NH₂* + O* → NH* + OH* on Si-terminated TaSi₂(101̄2) by r2SCAN+rVV10//rev-vdW-DF2 (remark: not checked against measurements; the surface itself rearranges) => reaction energy for separately adsorbed reactants and products 0.47 eV
amorphous SiCN:H dielectric whose H atomic fraction is 39% (represented by Si₃₆N₂₂C₂₈H₅₄), reaction Si-N + HF → Si-F + H-N of one molecule with one Si-N bond, mean over 3 typical bonds by r2SCAN on r2SCAN+rVV10 geometries (remark: the same calculation in r2SCAN+rVV10 missed its lab check on reaction energies; the glass is a bond-switching model; at some sites the attacked bond doesn't fully break) => E(product) − E(empty glass) − E(free molecule) -0.14 eV